Task: estimate the PBEsol ΔSCF on r²SCAN+rVV10 geometries result for an O atom (in a molecule with no bond to the surface; bonded to H and C; accepting 2 H bonds from O, donating an H bond to O) of intact adsorbed tBuOH on amorphous SiO2 with 4.1 OH per nm² (coverage 0.69 per nm²) (remark: not checked against measurements; one small patch, and a learned potential made the glass; the surface is metastable, as it has a lower form).
Answer: core-level O 1s binding-energy shift (relative to O bonded to H and C in gaseous tBuOH) 0.40 eV